Task: estimate the WC result for Ag2GaInO4 (P-3m1).
Answer: calculated band gap 0.33 eV

Experiment gives unstrained Sc2Se3 (Fddd) a band gap of 2.13 eV.
Task: estimate the vdW-DF3-opt1 result for Sc2Se3 (C2/c) (at the lattice parameters of Sc2S3) (remark: doubtful: the gap is so narrow that the bands may be crossed or inverted).
Answer: calculated band gap 0.02 eV

Q: What does GFN1-xTB (tight binding) give for WTiS2Se2 (P-6m2)?
A: The shear modulus (Hill average) is 19.81 GPa, the Young's modulus (Hill average) is 52.80 GPa, the elastic constant C11 is 130.3 GPa, the elastic constant C12 is 39.23 GPa, the elastic constant C13 is 21.68 GPa and the elastic constant C33 is 72.44 GPa.

Task: estimate the optPBE-vdW result for ZnCd2Se3 (I2_12_12_1).
Answer: density of states within about 0.4 eV of the Fermi level 0.097 states/eV per atom and energy of mixing from ZnSe and CdSe in the P6222 structure 9.719 meV/atom

Task: estimate the SevenNet-l3i5 (machine-learned potential) result for B2NP (I-42d) (ε_biax = -2.4% in the (001) plane).
Answer: volume 8.3 Å³/atom

Task: estimate the r2SCAN+D3(BJ) result for YHBr2 (P63/mmc) (+1.2% biaxial strain in the (0001) plane) (remark: without LO-TO splitting).
Answer: highest zone-center phonon frequency 1071 cm-1

Task: estimate the G0W0+BSE result for ScSeCl (F-43m).
Answer: median energy of the optical transitions 4.347 eV

Task: estimate the r²SCAN result for Mo2GeSn (R-3m).
Answer: density of states within about 0.2 eV of the Fermi level 0.742 states/eV per atom